Simulation summary

## diffusion of the pair of substitutional Cl and a vacancy on Al sites along the (211) twin boundary in θ-CuAl2
RPBE results
remark: not checked against measurements
segregation energy of the defect from the CuAl₂ lattice interior (negative = trapped at the boundary): -0.51 eV